gas-phase ion-pair formation e⁻ + MoCpF → MoCp⁺ + F⁻ + e⁻; B2GP-PLYP-D3(BJ)//ωB97X-D3(BJ) (remark: not checked against measurements); thermochemical threshold at 0 K 8.91 eV
clean copper (111) surface, reaction aniline → C6H6N* + H* (by C-H scission), 0.88 nm² cell; r²SCAN+rVV10; C–H separation at the saddle point for the bond that breaks 1.69 Å; lower bound for the imaginary normal-mode frequency of the first-order saddle point 960 cm-1
amorphous In-Zn oxide (In:Zn = 1:1), Zn atom (bonded to 4 O; 3.26 Å from the defect) at an O vacancy (charge +2; the missing O was bonded to 2 In and 1 Zn; nearest metals In at 2.0 Å, In at 2.1 Å, Zn at 2.8 Å, Zn at 3.3 Å and Zn at 3.5 Å); HSE06 on r²SCAN geometries (remark: such values missed their lab check; a learned potential made the glass; the sign means little, as η is near 1); ⁶⁷Zn quadrupole coupling constant (C_Q) -18.3 MHz
surface step Al(CH₃)₃* + NiCl₂* → Al(CH₃)₃Cl* + NiCl* on the Al/Ni-terminated (110) face of NiAl; optB88-vdW//rev-vdW-DF2 (remark: this method puts whole depositions too far uphill); ΔE of reaction with adsorbates at infinite separation 0.28 eV
tetragonal (P42/nmc) HfO2 with Al on 6.25% of the cation sites, compensating vacancies on 1.56% of the O sites and uncompensated vacancies on 3.12% of the O sites, stress-free, one quasi-random Hf30Al2O61 cell; HSE (remark: not checked against measurements; the tetragonal cell is distorted, and is tetragonal only on average); calculated E_gap (counting any defect levels) 2.50 eV
aqueous conversion of [Ca(C3H2O4)(H2O)7] (square antiprismatic, singlet, ligand bound by 1 carboxyl O) to [Ca(C3H2O4)(H2O)5] (capped trigonal prismatic, singlet, ligand bound by 2 carboxyl O), balanced by liquid water; ligand, in any protonation state: malonate; ωB97M-V/SMD//B3LYP-D4 with 12 explicit outer waters and a learned potential's vibrations (remark: not checked against measurements; unsure by about 10 kJ/mol); standard Gibbs free energy change at 25 °C 5.0 kJ mol⁻¹
Si(100)-(2×1):Cl with Cl–Si–Si–Cl dimers, Si atom (in H2ISi; bonded to 2 H and I, and to Cl of the surface) of reacted SiH2I2 (split into ClH2ISi (with Cl from the slab, with no bond to the surface) and I (on Si)), coverage 0.85 per nm²; r²SCAN on r²SCAN+rVV10 geometries (remark: other products may be lower); Bader atomic charge q(Si) in the electronic ground state 2.56 e; Si Bader charge (core-hole state, incl. hole charge) 1.52 e; Bader electron gain ΔN of the adsorbate in response to core ionization (overestimates the transferred charge) 0.48
antipolar Pbca-ZrO₂ with 6.25% of the host cations replaced by gadolinium and 1.56% of the oxygen sites left vacant to compensate, stress-free, one quasi-random Zr30Gd2O63 cell; GGA-PBEsol (remark: not checked against measurements; 4f levels left out); calculated E_gap (counting any defect levels) 3.42 eV
gaseous TiF2(NH2)⁺, singlet, cation of: amidodifluorotitanium; ωB97X-D3(BJ); r(Ti-F) (center to ligand) 1.713 Å; internuclear separation R(Ti–N) 1.798 Å; angle subtended at Ti by two F atoms 125 °; F-Ti-N bond angle 114 °
(0001) LaF₃, reaction La* + N2H4(g) → La(N2H4)* at a top La atom (originally bonded to 9 F), 1.33 nm² cell; ωB97M-V//r²SCAN+rVV10 (remark: not checked against measurements); ΔE of ligand uptake -1.07 eV
outward C diffusion step at the CoSi₂(110) surface terminated by Co and Si, 1.2 C atoms/nm², from its most stable site up to 2.15 Å deep to that on the surface; RPBE + harmonic transition-state theory on rescaled rev-vdW-DF2 geometries and vibrations (remark: not checked against measurements; a lower route may have been missed); log₁₀ k (T = 200 °C, k in s⁻¹) 10.1; log₁₀ k (T = 300 °C, k in s⁻¹) 10.6; log₁₀ k (T = 400 °C, k in s⁻¹) 11.0
an isolated pair of neutral Mg and S atoms, lowest electronic state found, relative to the separate atoms; scalar-relativistic ωB97M-V (remark: not checked against measurements); pair interaction energy at an interatomic distance of 0.9 Å 73.03 eV; pair interaction energy at an interatomic distance of 1 Å 49.54 eV; pair interaction energy at an interatomic distance of 1.1 Å 34.31 eV; pair interaction energy at an interatomic distance of 1.2 Å 23.70 eV; pair interaction energy at an interatomic distance of 1.3 Å 15.88 eV; pair interaction energy at an interatomic distance of 1.4 Å 10.02 eV
CH3Cl adsorbed on Si-terminated tetragonal MoSi2(112); detailed balance with unit sticking on rev-vdW-DF2 (remark: this method missed its lab check on binding energies); log10 k_des(200 °C) in s⁻¹ 11.1; log10 k_des(300 °C) in s⁻¹ 11.5; log10 k_des(400 °C) in s⁻¹ 11.9
polar o-HfO₂ with 9.38% of the cations replaced by Mg and 4.69% of the O sites left vacant as compensation, stress-free, one quasi-random Hf29Mg3O61 cell, single domain, axis 1 the long one and 3 along the polarization as counted from fluorite; GGA-PBEsol (remark: not checked against measurements; functionals disagree widely); piezoelectric constant e33 -0.90 C m⁻²
isolated neutral Ga–As atom pair, lowest electronic state found, spin-unrestricted; scalar-relativistic r²SCAN; number of spin-up minus spin-down electrons with the atoms 0.25 Å apart 2; number of spin-up minus spin-down electrons with the atoms 0.3 Å apart 0.00; number of spin-up minus spin-down electrons with the atoms 0.35 Å apart 0.00; number of spin-up minus spin-down electrons with the atoms 0.4 Å apart 0.00; number of spin-up minus spin-down electrons with the atoms 0.45 Å apart 4; number of spin-up minus spin-down electrons with the atoms 0.5 Å apart 2
short-circuited metal-ferroelectric-metal capacitor of P4mm BaTiO₃(001) with RuO₂-terminated SrRuO₃(001) as the metal, 17 cation planes thick, ending in BaO, cubic perovskite SrRuO3 strained to fit the film, abrupt single-domain model, with La in place of all the outermost cations at its top interface, polarized away from the top interface, reached by spontaneous reversal from the opposite polarity; TASK on r²SCAN+rVV10 geometries (remark: not checked against measurements; sensitive to spin; a band edge is near the Fermi level in r2SCAN+rVV10, so carriers may spill into the film); electric field in the film perpendicular to the interfaces (positive in the polarisation direction) -0.8 MV/cm
the fcc Ir(111) / about 15 Å of melt-quenched TaN / fcc Ir(111) junction, the lowest in energy of 3 small samples, listed from the bottom up, close-packed rows parallel, the two leads twinned; r²SCAN + Landauer transport (remark: this method missed its lab check on sharp joins of pure metals; a learned potential made the glass); specific resistance 6.50 fΩ m²; 1 − T̄ (T̄ = mean electron transmission probability) 92.5 %; Landauer conductance divided by cross-sectional area 0.1424 ×10¹⁵ S/m²
zinc-blende gallium(III) antimonide [F-43m, cubic], H_{Sb}, charge -2, H relaxed off the site, like an interstitial beside a vacancy, no free-carrier scattering, 1e20 defects/cm³; PBEsol (partly with r²SCAN force constants) + T-matrix and Boltzmann transport (remark: the same calculation in r2SCAN missed its lab check on dopants that give free carriers; from a small supercell, whose images affect the defect strongly; the host's gap nearly or wholly closes in this functional; rough, as an atom is too loosely held to be harmonic); phonon thermal conductivity at 300 K with the defect's mass mismatch but unchanged force constants 21.8 W/m·K
α-quartz SiO2 [P3221], F on O's site next to Mg on Si's site, charge 0, spin 1/2, about C1 symmetry, nucleus: Mg with 3 O at 1.82 to 1.99 Å and 1 F at 1.95 Å, part of the defect, 1.99 Å from the atom with the most spin; DD-PBE0 on HSE06 geometries (remark: HSE06, which gave the structure, may spread the hole too far); C_Q(²⁵Mg) -24.9 MHz; Voronoi spin population of the atom -0.003 electrons
amorphous HfF4, ligand transfer F* + AlCl(CH3)2 → Cl* + AlF(CH3)2, which hands Cl to a top Hf atom (originally bonded to 6 F), 1.39 nm² cell; transition-state theory on r²SCAN+rVV10 (remark: this method missed its lab check on barriers; a barrierless path may exist; a ligand has nearly transferred in the adsorbed state; a lower path may exist; much of the barrier may be the way back from a partly reacted state; one site of one small amorphous model; the products lie above the transition state); common logarithm of the elementary-step rate constant in s⁻¹ at 150 °C, referenced to the adsorbed state 1.9; common logarithm of the elementary-step rate constant in s⁻¹ at 250 °C, referenced to the adsorbed state 4.2; common logarithm of the elementary-step rate constant in s⁻¹ at 350 °C, referenced to the adsorbed state 5.7
the gas-phase ion-pair formation e⁻ + tmeda → (CH3)2NCHCH2N(CH3)2⁺ + H⁻ + e⁻, parent molecule: tetramethylethylenediamine; PBE0-D3(BJ)//ωB97X-D3(BJ) (remark: not checked against measurements); thermochemical threshold at 0 K 8.19 eV
(10-14) NiCl₂, reaction Ni(PEt3)* + PEt3(g) → Ni(PEt3)2* at a top Ni atom (originally bonded to 5 Cl), 1.44 nm² cell; r²SCAN+rVV10 (remark: not checked against measurements; another spin state is close in energy); ΔE of ligand uptake -0.22 eV
InPt₂Y [P6₃/mmc, hexagonal], r2SCAN structure; LAK + Boltzmann transport with a constant mean free path (remark: the same calculation in r2SCAN missed its lab check; the mean Hall coefficient's sign depends on the scattering that is assumed); ordinary low-field Hall coefficient R_H for B ∥ a at 295 K (negative for electrons) -2.06 ×10⁻¹⁰ m³/C; low-field ordinary R_H (295 K, H ∥ c) -0.603 ×10⁻¹⁰ m³/C; direction-averaged ordinary low-field Hall coefficient R_H at 295 K (negative for electrons) -1.57 ×10⁻¹⁰ m³/C
a free-standing (100) film of 8 cation layers cut from tetragonal (P42/nmc) HfO2, indexed on a 3.6 × 3.6 × 5.2 Å cell, with 1 × (O replaced by 2 F) on each face per 37 Å² cell; HSE06 on r²SCAN+rVV10 geometries (remark: not checked against measurements; it may have no barrier to the lower form; only metastable; the k-mesh can miss a band edge); EA (bulk band edge, higher-vacuum-level surface) 3.84 eV; bulk-based EA of the surface with the lower E_vac 3.19 eV